DFT results

Within DFT (r2SCAN), an In atom (bonded to 6 O; 3.32 Å from the defect) at interstitial H (charge +1; as a hydroxyl; nearest metals In at 2.3 Å, Ga at 2.4 Å, In at 2.5 Å, Ga at 2.6 Å and Ga at 2.9 Å) in InGaZnO₄ in the amorphous state (remark: such values missed their lab check, which had only other elements; a learned potential made the glass) is found to have a C_Q(¹¹⁵In) of 133 MHz and an EFG asymmetry parameter η of 0.56.
Within LAK on r2SCAN geometries, an In atom (bonded to 6 O at 2.13 to 2.39 Å) in amorphous In-Zn mixed oxide with a molar In-to-Zn ratio of 5:1 (defect-free, melt-quenched sample 2) (remark: such values missed their lab check, which had only other elements; a learned potential made the glass) is found to have a C_Q(¹¹⁵In) of 221 MHz.
Within LAK on r2SCAN geometries, an In atom (bonded to 5 O; 3.57 Å from the defect) at interstitial H (charge -1; as a hydroxyl; nearest metals In at 2.4 Å, In at 2.5 Å, In at 2.9 Å, Ga at 2.9 Å and Ga at 3.3 Å) in amorphous 3:1:1 indium-gallium-zinc oxide (remark: such values missed their lab check, which had only other elements; a learned potential made the glass; metals trap two of the electrons, and in HSE06 such forms are almost never as stable as charge +1) is found to have a C_Q(¹¹⁵In) of 145 MHz.
Within DFT (r2SCAN), an In atom (bonded to 6 O; 3.93 Å from the defect) at interstitial H (charge +1; as a hydroxyl; nearest metals In at 2.6 Å, In at 2.7 Å, In at 2.7 Å, Zn at 2.8 Å and Ga at 3.2 Å) in amorphous 2:1:1 indium-gallium-zinc oxide (remark: such values missed their lab check, which had only other elements; a learned potential made the glass) is found to have a C_Q(¹¹⁵In) of 201 MHz and an EFG asymmetry parameter η of 0.71.
Within DFT (r2SCAN), an In atom (bonded to 5 O at 2.09 to 2.23 Å) in amorphous In-Ga mixed oxide with a molar In-to-Ga ratio of 3:1 (defect-free, melt-quenched sample 3) (remark: such values missed their lab check, which had only other elements; a learned potential made the glass) is found to have a C_Q(¹¹⁵In) of -118 MHz and an EFG asymmetry parameter η of 0.82.
An In atom (bonded to 5 O at 2.02 to 2.26 Å) in amorphous 10:1:1 indium-gallium-zinc oxide (defect-free, melt-quenched sample 4) was studied in LAK on r2SCAN geometries (remark: such values missed their lab check, which had only other elements; a learned potential made the glass), where its C_Q(¹¹⁵In) equals -368 MHz.
An In atom (bonded to 5 O at 2.10 to 2.18 Å) in In₂O₃ in the amorphous state (defect-free, melt-quenched sample 4) was studied in LAK on r2SCAN geometries (remark: such values missed their lab check, which had only other elements; a learned potential made the glass; the sign means little, as η is near 1), where its C_Q(¹¹⁵In) equals 169 MHz.
An In atom (with a share of the trapped electrons; neighbours O at 2.14, 2.16, 2.20 and 2.42 Å; nearest metal In at 2.80 Å; 2.84 Å from the defect) at interstitial H (charge -1; as a hydroxyl; nearest metals In at 2.5 Å, In at 2.8 Å, In at 2.8 Å, In at 3.1 Å and In at 3.4 Å) in amorphous In-Zn mixed oxide with a molar In-to-Zn ratio of 2:1 was studied in HSE06 on r2SCAN geometries (remark: such values missed their lab check, which had only other elements; a learned potential made the glass; metals trap two of the electrons, and in HSE06 such forms are almost never as stable as charge +1; includes a lasting rearrangement of the glass), where its C_Q(¹¹⁵In) equals -338 MHz and its EFG asymmetry parameter η equals 0.07.
An In atom (bonded to 5 O; to 6 O without the defect; 3.38 Å from the defect) at interstitial H (charge +1; as a hydroxyl; nearest metals In at 2.4 Å, In at 2.6 Å, In at 2.8 Å, In at 2.9 Å and In at 3.4 Å) in amorphous 3:1:2 indium-gallium-zinc oxide was studied in LAK on r2SCAN geometries (remark: such values missed their lab check, which had only other elements; a learned potential made the glass), where its C_Q(¹¹⁵In) equals 203 MHz.
An In atom (bonded to 5 O; 3.11 Å from the defect) at interstitial H (charge -1; as a hydroxyl; nearest metals Zn at 2.6 Å, In at 2.8 Å, In at 2.9 Å, In at 3.1 Å and In at 3.1 Å) in amorphous 5:1:3 indium-gallium-zinc oxide was studied in LAK on r2SCAN geometries (remark: such values missed their lab check, which had only other elements; a learned potential made the glass; metals trap two of the electrons, and in HSE06 such forms are almost never as stable as charge +1; includes a lasting rearrangement of the glass), where its C_Q(¹¹⁵In) equals 376 MHz.
An In atom (bonded to 4 O; 3.39 Å from the defect) at an O vacancy holding one H (charge +1; as H on metal; the missing O was bonded to 2 In and 2 Zn; nearest metals In at 2.0 Å, Zn at 2.2 Å, In at 2.3 Å, Zn at 2.6 Å and In at 3.4 Å) in amorphous In-Ga-Zn oxide (In:Ga:Zn = 4:2:3) was studied in LAK on r2SCAN geometries (remark: such values missed their lab check, which had only other elements; a learned potential made the glass), where its C_Q(¹¹⁵In) equals -334 MHz.